Simulation summary

At the r2SCAN molecular dynamics level, one impact of a neutral 6.8 eV Xe atom on pristine Pt(111) (incidence angle 45° from the surface normal, impact parameters 1.31 and 1.61 Å to two top-layer Pt atoms, slab at 0 K, depth measured from the topmost host atom, positive inward) (remark: one trajectory, not a mean) shows a kinetic energy (KE) of the substrate atoms at a simulation time of 1.3 fs of 0.00 eV, a kinetic energy (KE) of the substrate atoms at a simulation time of 24 fs of 0.00 eV, a kinetic energy (KE) of the substrate atoms at a simulation time of 44.4 fs of 0.00 eV, a kinetic energy (KE) of the substrate atoms at a simulation time of 64.8 fs of 0.00 eV, a kinetic energy (KE) of the substrate atoms at a simulation time of 85.7 fs of 0.02 eV and a kinetic energy (KE) of the substrate atoms at a simulation time of 108.4 fs of 0.21 eV.
According to r2SCAN molecular dynamics, one impact of a neutral 15 eV He atom on bare W(100) (incident along the normal, on a line that passes 0.55 Å from W at the top and 1.49 Å from W 1.5 Å below the top, slab at 0 K, depths below the host's highest atom, negative above it) (remark: one trajectory, not a mean) has a kinetic energy (KE) of the substrate atoms at a simulation time of 74.6 fs of 0.21 eV.
According to r2SCAN molecular dynamics, one impact of a neutral 25 eV Ar atom on clean m-HfO₂(-111) (normal incidence, impact parameters 0.83 Å to O (1.0 Å deep) and 1.46 Å to Hf (1.5 Å deep), slab at 0 K, depth measured from the topmost host atom, positive inward) (remark: one trajectory, not a mean) has a kinetic energy (KE) of the substrate atoms at a simulation time of 207.8 fs of 8.25 eV.
At the r2SCAN molecular dynamics level, one impact of a neutral 5 eV Ar atom on graphite(0001) (incident at 60° from the normal, on a line that passes 1.42 Å from C at the top and 1.17 Å from C at the top, slab at 0 K, depths below the host's highest atom, negative above it) (remark: the total energy wasn't well conserved; one trajectory, not a mean) shows a kinetic energy (KE) of the substrate atoms at a simulation time of 1.3 fs of 0.00 eV, a kinetic energy (KE) of the substrate atoms at a simulation time of 15.6 fs of 0.01 eV, a kinetic energy (KE) of the substrate atoms at a simulation time of 28.6 fs of 0.03 eV, a kinetic energy (KE) of the substrate atoms at a simulation time of 41.6 fs of 0.10 eV, a kinetic energy (KE) of the substrate atoms at a simulation time of 57.2 fs of 0.23 eV and a kinetic energy (KE) of the substrate atoms at a simulation time of 65 fs of 0.34 eV.
According to r2SCAN molecular dynamics, one impact of a neutral 15 eV Ar atom on Cl-passivated 2×1 Si(100) surface with each dimer atom capped by a single Cl (incident along the normal, aimed at a point 0.1 Å from the middle of the widest gap between the top atoms, on a line that passes 1.90 Å from Si 1.2 Å below the top and 0.15 Å from Si 2.5 Å below the top, slab at 0 K, depths below the host's highest atom, negative above it) (remark: the total energy wasn't well conserved; one trajectory, not a mean) has a kinetic energy (KE) of the substrate atoms at a simulation time of 1.3 fs of 0.00 eV, a kinetic energy (KE) of the substrate atoms at a simulation time of 8.9 fs of 0.00 eV, a kinetic energy (KE) of the substrate atoms at a simulation time of 16.6 fs of 0.00 eV, a kinetic energy (KE) of the substrate atoms at a simulation time of 24.4 fs of 0.03 eV, a kinetic energy (KE) of the substrate atoms at a simulation time of 32.3 fs of 0.15 eV and a kinetic energy (KE) of the substrate atoms at a simulation time of 40.4 fs of 0.36 eV.
According to r2SCAN molecular dynamics, one impact of a neutral 15 eV Ar atom on pristine Mo(110) (θ = 0° from the surface normal, impact parameter b = 0.87 Å (Mo, top layer) and 0.84 Å (Mo, depth 2.1 Å), T_slab = 0 K, depth = 0 at the topmost host atom, negative above) (remark: one trajectory, not a mean) has a kinetic energy (KE) of the substrate atoms at a simulation time of 1.3 fs of 0.00 eV, a kinetic energy (KE) of the substrate atoms at a simulation time of 8.9 fs of 0.00 eV, a kinetic energy (KE) of the substrate atoms at a simulation time of 16.6 fs of 0.00 eV, a kinetic energy (KE) of the substrate atoms at a simulation time of 24.3 fs of 0.01 eV, a kinetic energy (KE) of the substrate atoms at a simulation time of 32.9 fs of 0.37 eV and a kinetic energy (KE) of the substrate atoms at a simulation time of 37 fs of 1.87 eV.
At the r2SCAN molecular dynamics level, one impact of a neutral 5 eV F atom on rearranged form of amorphous SiO2 with F (incident along the normal, aimed at a point 0.1 Å from the highest Si atom, on a line that passes 0.89 Å from F 0.8 Å above the top and 0.10 Å from Si 0.4 Å below the top, slab at 0 K, depths below the host's highest atom, negative above it) (remark: one trajectory, not a mean; a learned potential made the glass) shows a kinetic energy (KE) of the substrate atoms at a simulation time of 1.3 fs of 0.00 eV, a kinetic energy (KE) of the substrate atoms at a simulation time of 10.1 fs of 0.00 eV, a kinetic energy (KE) of the substrate atoms at a simulation time of 19 fs of 0.04 eV, a kinetic energy (KE) of the substrate atoms at a simulation time of 24.8 fs of 0.64 eV, a kinetic energy (KE) of the substrate atoms at a simulation time of 32.3 fs of 2.46 eV and a kinetic energy (KE) of the substrate atoms at a simulation time of 47 fs of 2.39 eV.
At the r2SCAN molecular dynamics level, one impact of a neutral 35 eV Ar atom on NH₂- and NH-containing a-Si₃N₄ in a rearranged atomic configuration (incident along the normal, aimed at a point 0.1 Å from the middle of the widest gap between the top atoms, on a line that passes 1.87 Å from H 2.1 Å below the top and 0.54 Å from N 3.1 Å below the top, slab at 0 K, depths below the host's highest atom, negative above it) (remark: the total energy wasn't well conserved; one trajectory, not a mean; a learned potential made the glass) shows a kinetic energy (KE) of the substrate atoms at a simulation time of 1 fs of 0.00 eV, a kinetic energy (KE) of the substrate atoms at a simulation time of 6 fs of 0.00 eV, a kinetic energy (KE) of the substrate atoms at a simulation time of 11 fs of 0.01 eV, a kinetic energy (KE) of the substrate atoms at a simulation time of 16.1 fs of 0.30 eV, a kinetic energy (KE) of the substrate atoms at a simulation time of 22 fs of 5.38 eV and a kinetic energy (KE) of the substrate atoms at a simulation time of 31.1 fs of 15.08 eV.
At the r2SCAN molecular dynamics level, one impact of a neutral 5 eV Cl atom on MoS₂ monolayer (incident along the normal, aimed at a point 0.1 Å from the highest Mo atom, on a line that passes 1.77 Å from S at the top and 1.80 Å from S at the top, slab at 0 K, depths below the host's highest atom, negative above it) (remark: one trajectory, not a mean) shows a kinetic energy (KE) of the substrate atoms at a simulation time of 1.3 fs of 0.00 eV, a kinetic energy (KE) of the substrate atoms at a simulation time of 13 fs of 0.00 eV, a kinetic energy (KE) of the substrate atoms at a simulation time of 24.8 fs of 0.01 eV, a kinetic energy (KE) of the substrate atoms at a simulation time of 40.9 fs of 0.26 eV, a kinetic energy (KE) of the substrate atoms at a simulation time of 47.2 fs of 0.63 eV and a kinetic energy (KE) of the substrate atoms at a simulation time of 75.6 fs of 1.09 eV.